Computed values

When the Y_Al–Be_Al pair in aluminum nitride (lowest-energy configuration for each charge state) is calculated with DFT-r2SCAN (remark: not checked against measurements), the relaxation volume (charge 0) is 7.1 Å³, the slope of the formation energy with tensile biaxial strain in the (001) plane (charge 0) is -162 meV/%, the slope of the formation energy with tensile strain under uniaxial stress along [100] (charge 0, minimum over orientations) is -90 meV/% and the slope of the formation energy with tensile strain under uniaxial stress along [100] (charge 0, maximum over orientations) is -31 meV/%.

We ran DFT-r2SCAN on an In atom (bonded to 6 O; 2.47 Å from the defect) at an O vacancy (charge 0; the missing O was bonded to 4 In; nearest metals In at 1.8 Å, In at 1.9 Å, In at 2.4 Å, In at 2.5 Å and Ga at 3.5 Å) in amorphous InGaO_x (In/Ga = 2/1) (remark: not checked against measurements; a learned potential made the glass; with the core hole its sign may differ) and found that its initial-state In 1s binding-energy shift (relative to its element's mean in the defect-free film) is 0.41 eV and its initial-state In 1s binding-energy shift (relative to the same atom without the defect) is 0.18 eV.

When the Si_Hf–Si_Hf pair in monoclinic hafnia in #14 (charge -2, atom: Si with 4 O at 1.66 to 1.72 Å, part of the defect) is calculated with HSE06 ΔSCF on r²SCAN geometries (remark: such values missed their lab check; the frozen core may make Si's shifts 10 to 20% too large), the core-level Si 2p binding-energy shift (relative to Si on Hf's site at charge 0) is -0.66 eV.

We ran DFT-r2SCAN on an orthorhombic palladium monosilicide(0 0 1) slab in #62 (MnP-type structure (b < a < c), 18.4 Å slab relaxed in a 1×1 cell, cleaved between atomic planes 0.89 Å apart, Si-terminated on both sides, outermost Si atom) and found that its outward displacement from the bulk site is -0.11 Å, its lateral displacement from the bulk site is 0.05 Å, its Bader charge is 0.56 e and its shortest Si-Pd distance is 2.432 Å.

When a freestanding (101)-oriented monoclinic Hf0.5Zr0.5O2 (P21/c) thin film with a thickness of 8 cation layers (Hf/Zr in alternate layers, double-sided adsorption, 2 H2O per side, cell area 41 Å²) is calculated with r²SCAN+rVV10 (remark: not checked against measurements), the mean cation Bader charge in cation layer 1 (counted from the surface, mean of both faces) is 2.64 e, the mean cation Bader charge in cation layer 2 (counted from the surface, mean of both faces) is 2.68 e, the mean cation Bader charge in cation layer 3 (counted from the surface, mean of both faces) is 2.66 e and the mean cation Bader charge in cation layer 4 (counted from the surface, mean of both faces) is 2.67 e.

When a regular Ga-O bond near the interface of Al2SiO5-covered GaN(0001) (0.1 Å into the amorphous Al2SiO5 from interface 1, the Ga face, (0001), of GaN against Al2SiO5, total charge 0, reaction: Ga-O + H2 → Ga-H + H-O) is calculated with HISS (remark: one path at one site in one model; not checked against measurements), the energy of the initial state relative to the neutral site alone and H2 in the gas is 0.85 eV and the energy of the transition state relative to the neutral site alone and H2 in the gas is 2.06 eV.

When diffusion of the Al vacancy along the coincidence interface of RuAl(110) with N-terminated TiN(111) (near-coincidence 13:21 cell, rotated through 11.3°, TiN layer under 1.7% and -1.2% in-plane strain) is calculated with RPBE (remark: the same calculation in r2SCAN missed its lab check; an idealized interface; not relaxed in its magnetic state), the segregation energy from the same defect in bulk RuAl (negative if bound) is -1.79 eV.

When an O atom (bonded to 3 In and 1 Zn; 2.85 Å from the defect) at an O vacancy holding one H (charge +1; as H on metal; the missing O was bonded to 2 In, 1 Ga and 1 Zn; nearest metals In at 2.0 Å, In at 2.1 Å, Ga at 2.7 Å, Zn at 2.9 Å and Zn at 3.0 Å) in amorphous InGaZnO_x (In/Ga/Zn molar ratio 3/2/1) is calculated with DFT-r2SCAN (remark: not checked against measurements; a learned potential made the glass; without the cell's charged background, about 0.2 eV higher per unit of positive charge; with the core hole its sign may differ), the initial-state O 1s binding-energy shift (relative to its element's mean in the defect-free film) is -0.54 eV and the initial-state O 1s binding-energy shift (relative to the same atom without the defect) is -0.09 eV.

We ran optB88-vdW on rev-vdW-DF2 geometries on an ordered monolayer of the amine C4H11N (R-NH2 → RNH2*, R = butyl) on bare WC(0001), ending in W (surface density 5.47 molecules per nm², 2 in each cell) (remark: this kind of calculation missed its lab check; such changes were mostly too negative; noisy by about 0.05 eV) and found that its change in work function on coating is -3.07 eV.

We ran DD-RSH-CAM on Y_Mg in cubic Mg3CdTe4 in #215 (atomically ordered alloy) (remark: the carriers may be the host's own; spin-orbit coupling matters here, and is left out; this method missed its lab check) and found that its transition level above valence band (+1/-1) is 2.92 eV and its transition level below conduction band (+1/-1) is 0.44 eV.

When atomic O on Cp-precovered Ru(10-15) (1.8 Cp/nm²) (in-plane cell area 1.69 nm²) is calculated with rev-vdW-DF2 (remark: this method missed its lab check on clean surfaces), the formation energy (against H2O(g) and H2(g)) is -0.90 eV.

When an In atom (neighbours O at 2.01, 2.06, 2.09, 2.27 and 2.54 Å; nearest metal Ga at 3.30 Å; 3.92 Å from the defect) at an O vacancy with one H 3.2 Å away (charge 0; as H on metal; the missing O was bonded to 1 In and 2 Ga; the metals nearest to the vacant site are In at 1.6 Å, Ga at 2.0 Å, Ga at 2.7 Å, Ga at 3.5 Å and In at 3.7 Å) in amorphous InGaO_x (In/Ga = 1/1) is calculated with HSE06 on r²SCAN geometries (remark: a learned potential made the glass; this form is never the stable one in HSE06), the net s spin on the atom (in its PAW sphere) is 0.002 electrons, the net p spin on the atom (in its PAW sphere) is 0.001 electrons and the net d spin on the atom (in its PAW sphere) is 0.001 electrons.

We ran RPBE on Pd at the coincidence interface of Mo(110) with Ta-terminated WC-type TaN(0001) (one solute atom per 1.05 nm², matched at 15:14 surface cells, rotated by 0.4°, TaN strained by 1.4% and -0.7%) (remark: the same calculation in r2SCAN missed its lab check; an idealized interface, with no sites tried inside the TaN) and found that its Rice-Wang change in the work of separation per solute atom (negative if embrittling) (solute on the Mo fracture surface) is -0.61 eV.

When orthorhombic platinum silicide in #62 (MnP structure with b < a < c, sheared on the (101) plane in the [010] direction, remaining stresses relaxed to zero) is calculated with RPBE (remark: in r2SCAN the structure is unstable, or nearly so, even before it's strained), the true shear stress (at 1.4% shear strain) is 0.82 GPa, the true shear stress (at 3.5% shear strain) is 2.00 GPa, the true shear stress (at 7% shear strain) is 3.70 GPa, the true shear stress (at 10.5% shear strain) is 4.92 GPa, the true shear stress (at 14% shear strain) is 5.51 GPa and the true shear stress (at 15.8% shear strain) is 5.61 GPa.

When Si migration by the interstitial mechanism in ZrB2 in P6/mmm is calculated with RPBE on r²SCAN geometries (remark: not checked against measurements; may not be converged with the cell's size; a lower path may be missing), the solution energy at the highest saddle (against bulk Si) is 11.31 eV.

We ran DFT-HSE06 on Si2N2O/Si(001) interface with a nearby nitrogen vacancy (interface 1, depth 2.4 Å into a-Si2N2O, 3 silicon neighbors) (remark: one site in one model; a metastable level; this method missed its lab check) and found that its transition level above valence band of Si (0/-1) is 0.80 eV, its transition level below conduction band of Si (0/-1) is 0.32 eV, its transition level above valence band of amorphous Si2N2O (0/-1) is 2.39 eV and its transition level below conduction band of amorphous Si2N2O (0/-1) is 2.62 eV.

We ran HSE06 ΔSCF on r²SCAN+rVV10 geometries on an O atom (bonded to C) of intact adsorbed CO on OH-terminated m-ZrO2(-111) (4.5 bridging OH nm⁻²) (coverage = 0.75/nm2) (remark: not checked against measurements; less sure, as electrons probably drifted into a level that the hole pulls down) and found that its core-level O 1s binding-energy shift (relative to O bonded to C in gaseous CO) is -2.01 eV.

When a T-phase (P42/nmc) ZrO2 (101) film with 6 layers of metal ions and vacuum on both sides (indexed on a 3.6 × 3.6 × 5.2 Å cell, bare, doped with 1 La for Zr and 1 F for O per 45 Å² cell, dopants in the middle layers) is calculated with r²SCAN+rVV10 (remark: not checked against measurements), the solution energy (taking up hexagonal La2O3 and HF and giving off monoclinic ZrO2 and H2O) is -0.734 eV per La and the magnitude of the change on doping in the vacuum-level step is 0.22 eV.

When SiH4 on the Si-terminated (111) surface of NiSi2 precovered with 13.0 Ni/nm² (in-plane cell area 1.15 nm²) is calculated with RPBE//rev-vdW-DF2 (remark: the same calculation in rev-vdW-DF2 missed its lab check on clean surfaces), the adsorption energy (negative if bound) is -0.96 eV.

When interstitial H in amorphous In-Ga-Sn oxide (In:Ga:Sn = 4:1:1) (155-atom sample no. 5) is calculated with DD-PBE0 + transition-state theory with r²SCAN prefactors (remark: a learned potential made the glass; the activation energy is too high, to judge by measurements on In-Ga-Zn oxides), the log10 of the defect's diffusivity in cm²/s (charge +1, at 100 °C) is -20.4, the log10 of the defect's diffusivity in cm²/s (charge +1, at 200 °C) is -16.3, the log10 of the defect's diffusivity in cm²/s (charge +1, at 300 °C) is -13.6 and the log10 of the defect's diffusivity in cm²/s (charge +1, at 400 °C) is -11.7.

We ran DFT-r2SCAN on an O atom (bonded to 2 In and 1 Ga at 1.82 to 2.13 Å) in amorphous InGaO_x (In/Ga = 3/1) (defect-free, melt-quenched sample 7) (remark: such values missed their lab check; a learned potential made the glass) and found that its quadrupole coupling C_Q of ¹⁷O is 5.39 MHz and its field-gradient asymmetry η is 0.36.

We ran rev-vdW-DF2 on r²SCAN+rVV10 geometries on one Ag atom on an ideal, vacancy-free InSe ML membrane (freestanding) (remark: not checked against measurements) and found that its barrier to pass through the sheet from its deepest site is 0.74 eV.

When the etch step (*N)(*O)2Si(NH2) + HF(g) → (*O)2SiF(NH2) + *NH (HF breaking the Si-N back bond) on a-Si2N2O (1.7 NH2 nm⁻², 3.4 OH nm⁻², 3.4 NH nm⁻²) (at the Si atom initially bonded to two O (1.63, 1.64 Å) and two N (1.71, 1.72 Å), 1.72 Å bond cleaved, 1.18 nm² surface cell) is calculated with rev-vdW-DF2//r²SCAN+rVV10 (remark: not checked against measurements; its edge-sharing tetrahedra may be unusually reactive; one patch of a glass that a learned potential made; one site of one small amorphous model; the surface is metastable, as it has a lower form), the reaction energy (from the separated reactants to the product) is -0.50 eV.

We ran r²SCAN ΔSCF on r²SCAN+rVV10 geometries on an N atom (in C6H16N2Zr; bonded to 2 C and Zr; one of 2 alike) of the adsorbed product of the step O-H* + O-Zr(NEtMe)3* → (O)2Zr(NEtMe)2* + HNEtMe (earlier: Zr(NEtMe)4 binds at O-H and loses NEtMe as HNEtMe) on amorphous SiO2 with 4.1 OH groups/nm² (coverage = 0.69/nm2) (remark: not checked against measurements; one small patch, and a learned potential made the glass; the surface is metastable, as it has a lower form; the product may have lower forms) and found that its core-level N 1s binding-energy shift (relative to N bonded to 2 C and Zr in gaseous Zr(NEtMe)4) is 0.62 eV, its initial-state part of the N 1s shift (relative to N bonded to 2 C and Zr in gaseous Zr(NEtMe)4) is 1.08 eV and its final-state (screening) part of the N 1s shift (relative to N bonded to 2 C and Zr in gaseous Zr(NEtMe)4) is -0.46 eV.

We ran PBE0-D3(BJ)//ωB97X-D3(BJ) on the post-reaction complex for the gas-phase ligand metathesis NbCl5 + In(CH3)3 → Nb(CH3)Cl4 + In(CH3)2Cl (singlet state) (remark: not checked against measurements) and found that its enthalpy at 298 K relative to the separated reactants is -111.1 kJ/mol.

When Pt on Si's site next to interstitial Na in diamond cubic Si in Fd-3m (charge 0, spin 1/2, about C1 symmetry, nucleus: Si with 4 Si at 2.35 to 2.36 Å, 5.93 Å from the atom with the most spin) is calculated with PBEsol on HSE06 geometries (remark: the ground state is unsure), the net spin on the atom (in its Voronoi cell) is 0.026 electrons.

We ran DFT-HSE06 on N on O's site in amorphous Ga-Zn oxide (Ga:Zn = 1:1) (mean over 3 sites with 1 Ga + 3 Zn around the defect's anion, Fermi level at the conduction band minimum, against ½N2 and ½O2) (remark: a learned potential made the glass; not checked against measurements, and a related check on crystals missed; a single hole may be bound too weakly) and found that its formation energy (charge 0) is 4.80 eV.

When perovskite BaTiO3 with 2 In substituting for Ti and 1 O vacancy per 8 formula units (lowest-energy configuration found, zero stress, space group P1, pseudocubic axes a ≤ b ≤ c, single-domain response at 0 K and constant strain) is calculated with r²SCAN+rVV10 with PBEsol's Born charges and ε∞ (remark: this method missed its lab check), the mean static permittivity is 28.5, the static permittivity along a is 28.1, the static permittivity along b is 28.1 and the static permittivity along c is 29.2.

When the reaction Si-N + HBr → Si-Br + H-N of one molecule with one Si-N bond in non-crystalline SiBCN with 8 atom % H (represented by Si28B24N54C8H10) (at one 1.66 Å bond picked as typical, with the attacked Si bonded to 3 N and 1 C, and the leaving N to 1 B and 1 Si at an angle of 144° to the bond) is calculated with r²SCAN+rVV10 (remark: this method missed its lab check on reaction energies; the glass is a bond-switching model; other bonds change too; this glass's gap and easiest reactions may be those of defects; the molecule splits at another bond first; the attacked bond doesn't fully break), the free energy of reaction (each gas at 1 bar, 25 °C) is 3.27 eV, the free energy of reaction (each gas at 1 bar, 400 °C) is 3.93 eV and the free energy of reaction (each gas at 1 bar, 900 °C) is 4.79 eV.

We ran HISS on a Sb_Si substituent at a Si dangling-bond site with three N back-bonds near the Si3N4/polar-Al0.25Ga0.75N interfaces (5.1 Å from the N-face Al0.25Ga0.75N (000-1) interface (interface 2) into the amorphous Si3N4) (remark: one site in one model; its depth differs with its charge; the same calculation in HSE06 missed its lab check) and found that its transition level above valence band of Al0.25Ga0.75N (0/-1) is 3.21 eV.

When dissolved Cd in Hf in P63/mmc is calculated with RPBE on r²SCAN geometries (remark: the same calculation in r2SCAN missed its lab check on differences between solutes), the equilibrium activation energy of diffusion by vacancies, from its most stable site is 3.03 eV.

When Sc_Nb at the 1/2⟨111⟩ screw dislocation in cubic niobium in #229 (b = 1/2⟨111⟩, line direction ⟨111⟩, defect spacing of 8.5 Å along the line) is calculated with DFT-PBEsol, the distance from Sc to its nearest atom (at the core) is 2.81 Å, the Löwdin charge of Sc (at the core) is 0.28 e, the distance of its best site from the core's centre is 1.3 Å and the excess Voronoi volume of its best site in the clean core is 2.8 %.